Simulation summary

According to PBEsol ΔSCF on r2SCAN+rVV10 geometries, a C atom (in a molecule with no bond to the surface; bonded to 3 H and N; one of 4 alike) of intact adsorbed Hf(NEtMe)4 on (101) surface of α-cristobalite SiO2 with a single-silanol density of 4.9 nm⁻² (areal coverage of 0.61 per square nanometer) (remark: its lab check passed, but had no case like this; at best metastable, as a reacted form is lower) has a C 1s binding energy (referenced to the vacuum level of the adsorbate-free surface, calibrated to one measured line) of 290.77 eV.